DFT results

Pd5Pt2Zn intermetallic (Pbam, No. 55) by r²SCAN => mean Bader basin volume (Pd) 14.7 Å³, mean Bader basin volume (Pt) 17.2 Å³, mean Bader basin volume (Zn) 10.6 Å³
rubidium bismuth protactinium sulfide Rb2Bi2PaS6 (C2/m, No. 12) by r2SCAN+rVV10 shifted to the HSE06 gap => theoretical onset above band gap 0.19 eV, onset of direct absorption at 10 per μm 4.42 eV, direct absorption at 589 nm 0.00 per μm, efficiency of an ideal solar cell 0.5 μm thick by direct absorption 12.1 %